r2SCAN+rVV10 run on clean Cu(111) surface, reaction Ir(MeCp)(chd) → Ir(chd)* + MeCp* (Ir(MeCp)(chd) = (1,3-cyclohexadiene)(methylcyclopentadienyl)iridium) at a full inhibitor layer of aniline (bound by aniline → C6H6N* + ½ H2; 5.4 per nm²), 1.48 nm² cell (remark: not checked against measurements; a surface atom is drawn up, over an unknown barrier; from a constrained structure, not a true saddle) finished: transition-state energy (relative to the separated reactants) = 3.26 eV, activation barrier (from the adsorbed state) = 3.78 eV, shift of the transition-state energy by the inhibitor (inhibited less uninhibited surface, each at its best site) = 3.30 eV